Calculations on CuGa3P2Se2 in P-4m2 (at 300 K) with DFT-r2SCAN yield a percentage ratio of third-order to harmonic forces under classical thermal sampling of 18, a percentage contribution of four-phonon processes to the scattering of heat-carrying phonons of 12 and a percentage contribution of tunneling to thermal conductivity of 1.

Calculations on Ta₂N in P3̄1m with DFT-r2SCAN yield an average on-site force constant of Ta of 296 N/m and an average on-site force constant of N of 278 N/m.

With r2SCAN with spin–orbit coupling, we obtain for holes in La₂Ag₂Ti₃O₁₀ in I4/mmm a Seebeck coefficient (1e+18 cm⁻³ doping, 900 K) of 892 μV K⁻¹, a Seebeck coefficient (1e+19 cm⁻³ doping, 900 K) of 694 μV K⁻¹, a Seebeck coefficient (1e+20 cm⁻³ doping, 900 K) of 495 μV K⁻¹ and a Seebeck coefficient (1e+21 cm⁻³ doping, 900 K) of 296 μV K⁻¹.

With DFT-r2SCAN, we obtain for Cr 2p core electrons in Cr₃Rh in Pm3̄n (reference: chromium, in space group 229) a core-level binding energy referenced to the Fermi level of 573.29 eV, a core-electron binding energy shift (ΔCEBE) of -0.97 eV, an initial-state term of the binding energy shift ΔE_B of -0.91 eV and a final-state contribution to the core-level shift of -0.06 eV.

With DFT-r2SCAN, we obtain for K₅ThF₉ in Cmc2₁ a max. longitudinal piezo coefficient e of 0.17 C m⁻², a max. longitudinal piezo coefficient d of 4.3 pC/N, a largest shear piezoelectric strain coefficient of 7.7 pC/N, a hydrostatic d coefficient magnitude of 3.1 pC/N, an effective g_33 along the optimum direction of 56.8 mV m/N and a max. thickness-mode k² of 0.7 %.

With DFT-r2SCAN, we obtain for AmAsO₄ in I4₁/a (for T = 600 K) a phonon frequency below which 50% of the heat is carried for a grain size of 100 nm of 61 cm⁻¹ and a phonon frequency below which 90% of the heat is carried for a grain size of 100 nm of 279 cm⁻¹.

With DFT-r2SCAN, we obtain for YbClF in P4/nmm a mean atomic volume of 17.2 A^3/atom.

Calculations on Cu₂CdSiSe₃S in Cm with HSE06 with spin–orbit coupling yield a n_i(900 K) of 1.2e+15 cm⁻³.

With r2SCAN+rVV10 and r2SCAN, we obtain for sphalerite ZnTe an electron Fröhlich parameter α_e of 0.238, a polaron binding energy E_pol (electron) of 6.1 meV, an electron polaron effective mass of 0.12 m_0, a Fröhlich α (holes) of 0.495, a binding energy of the hole polaron of 13 meV and a polaron mass for holes of 0.56 m_0.

With DFT-r2SCAN, we obtain for Mg₃PtAu₂ in P4/mmm a ρ(300 K) of 6.7 uOhm cm.

With DFT-r2SCAN, we obtain for Cu₂AuSbS₄ in I4̄2m (remark: has imaginary modes; without LO-TO splitting) an ω_max(Γ) of 321 cm⁻¹.

With r2SCAN with spin–orbit coupling, we obtain for negative charge carriers (e⁻) in LaNbO₄ in P2/c a highest power factor normalised by the relaxation time at room temperature of 10 ×10¹⁰ W/(m K² s), a highest power factor normalised by the relaxation time at 600 K of 20 ×10¹⁰ W/(m K² s) and a highest power factor normalised by the relaxation time at 900 K of 25 ×10¹⁰ W/(m K² s).